Computed values

BEEF-vdW run on BaSc4Al5 (P4/mmm), Sn substituting for Al (site 3 of 3), 1 in 20 (remark: doubtful: it includes the strain energy of another functional's geometry) finished: energy of substitution = 0.13 eV
r2SCAN+SOC run on Ba₂Al₄Si₃Ge (C222), As_Si defect (5-fold site), 1-in-9 replacement (remark: doubtful: it includes the strain energy of another functional's geometry) finished: energy of substitution = -0.33 eV
HSE06 run on TaNb3P4 (Cm), W substituting for Ta (site 2 of 2), 1 in 4 finished: energy of substitution = 1.31 eV
r2SCAN run on Mo₂CrMn₃ (R3̄m), vanadium-for-molybdenum substitution, 1-in-8 replacement (remark: doubtful: the cells may be in different spin or electronic states, so their differences needn't come from the stated change) finished: energy of substitution = -2.36 eV
OFR2 run on Ga₆TeSe₂S₃ (P3m1), Hg_Ga defect (site 3 of 6), 1-in-18 replacement (remark: doubtful: it includes the strain energy of another functional's geometry) finished: energy of substitution = 1.42 eV
HSE06 run on Zn₂GaNO₂ (Cmc2₁), Pb_Ga defect, 1-in-6 replacement (remark: doubtful: it includes the strain energy of another functional's geometry) finished: energy of substitution = 4.29 eV
r2SCAN run on Ti₃MoRuCo (P4mm), Nb_Mo defect, 1-in-4 replacement finished: energy of substitution = 0.43 eV
r2SCAN run on PdIn (Pm-3m), W substituting for In, 1 in 16 finished: energy of substitution = 3.32 eV
PBEsol+D3 run on Cd₃HgSe₂Te₂ (Cmm2), S_Te defect, 1-in-8 replacement (remark: doubtful: it includes the strain energy of another functional's geometry) finished: energy of substitution = -0.62 eV
PET-OMat-S (machine-learned potential) run on Ru₃NiAl₄ (I4/mmm), Mn_Ni defect, 1-in-4 replacement finished: energy of substitution = 0.67 eV
MACE-MPA-0 (machine-learned potential) run on Cd4Zn4S5Te3 (P3m1), Se substituting for S (site 5 of 5), 1 in 15 finished: energy of substitution = -0.14 eV
HSE06 run on chalcopyrite CdGeP2 (I-42d), Bi substituting for P, 1 in 16 (remark: doubtful: it includes the strain energy of another functional's geometry) finished: energy of substitution = 1.18 eV
SevenNet-l3i5 (machine-learned potential) run on Y₂ScGa₉ (P4/mmm), Ti_Y defect, 1-in-4 replacement finished: energy of substitution = 0.95 eV
PBEsol run on Y₃Cu₂Ga₉ (C2/m), Al_Ga defect (6-fold site), 1-in-18 replacement finished: energy of substitution = 0.03 eV
HSE06 run on L12 TaRh3 (Pm-3m), Cr substituting for Rh, 1 in 24 (remark: doubtful: it includes the strain energy of another functional's geometry) finished: energy of substitution = 1.02 eV
r2SCAN run on SnFBr (P2₁/m), O_F defect, 1-in-12 replacement (remark: doubtful: it includes the strain energy of another functional's geometry) finished: energy of substitution = 2.24 eV
r2SCAN run on Sr2CaPbSe4 (P2/m), Bi substituting for Pb, 1 in 4 finished: energy of substitution = 2.14 eV
r2SCAN run on Mg2SiO4 (Fd-3m), In substituting for Mg, 1 in 16 finished: energy of substitution = 6.23 eV
rVV10 run on AmSb (R3̄m), Y_Am defect, 1-in-14 replacement (remark: doubtful: it includes the strain energy of another functional's geometry) finished: energy of substitution = -0.68 eV
HSE06 run on ScAu₃O₆ (P1̄), Pt_Au defect (site 1 of 3), 1-in-9 replacement (remark: doubtful: it includes the strain energy of another functional's geometry) finished: energy of substitution = -0.81 eV
rev-vdW-DF2 run on Ga2PSb (P3m1), S substituting for Sb (site 2 of 2), 1 in 8 (remark: doubtful: it includes the strain energy of another functional's geometry) finished: energy of substitution = -0.63 eV
MS-PBEl run on RuIr2NiAl4 (P4mm), Pt substituting for Ir (14-fold site), 1 in 8 (remark: doubtful: it includes the strain energy of another functional's geometry) finished: energy of substitution = 0.10 eV
PBEsol run on AgInSe₂ (R3̄m), Cu_In defect, 1-in-7 replacement finished: energy of substitution = 1.52 eV
MACE-MPA-0 (machine-learned potential) run on KIrS₂ (R3m), Sb_S defect (site 1 of 2), 1-in-14 replacement finished: energy of substitution = 1.63 eV
PBEsol run on HfTi₂Te₆, vanadium-for-titanium substitution in a sheet, 1-in-8 replacement (remark: doubtful: it includes the strain energy of another functional's geometry) finished: energy of substitution = 1.16 eV
HSE06 run on Cs₂Li₃GaO₄ (Ibam), Ni_Li defect (site 2 of 2), 1-in-12 replacement (remark: doubtful: it includes the strain energy of another functional's geometry) finished: energy of substitution = 2.47 eV
SevenNet-0 (machine-learned potential) run on Heusler FeCo₂Ge (Fm3̄m), Sn_Co defect, 1-in-16 replacement finished: energy of substitution = 2.92 eV
BEEF-vdW run on Ba₂ZrTiO₆ (Fm3̄m), Sb_Ti defect, 1-in-4 replacement finished: energy of substitution = 6.05 eV
r2SCAN run on HfVSi₂O₇ (C2), N_O defect (site 1 of 4), 1-in-21 replacement finished: energy of substitution = 3.61 eV
HSE06 run on Na2GeS3 (P21/c), O substituting for S (5-fold site), 1 in 12 finished: energy of substitution = -1.05 eV
TM run on In₇P₃As₄ (R3), Sn_As defect (site 2 of 2), 1-in-8 replacement (remark: doubtful: it includes the strain energy of another functional's geometry) finished: energy of substitution = 1.53 eV
r2SCAN run on Ba₂Pd₅B₄ (C2/m), Al_B defect (9-fold site), 1-in-12 replacement finished: energy of substitution = 0.87 eV